Calculated properties

- C-doped SrHfO3 perovskite (1 C replacing Hf per 8 f.u.), zero stress, P1, pseudocubic a ≤ b ≤ c: LDA (remark: not checked against measurements) cell length a 4.022 Å, b 4.024 Å, c 4.041 Å, Vf.u. 65.39 Å^3, mean octahedron–anion–octahedron bond angle 153.9 °, maximum deviation of the cell angles from 90° 1.1 °
- second saddle point along the reaction path for Cd–Te bond rupture by H3PO4 in water-solvated Cd(OH)(H2O)2-TeH (cluster model for CdTe), 3 further explicit waters, etchant at 1 mol/L, a path on which the metal first binds the new group; at this point: Cd-O forms and Cd-Te breaks: ωB97M-V/SMD//B3LYP-D4 Cd–Te(leaving group) Wiberg bond index 0.09, IAO-derived charge of the cadmium center 1.56 e, IAO partial charge of the leaving tellurium atom -0.71 e, Wiberg bond index of the forming Cd–O bond 0.10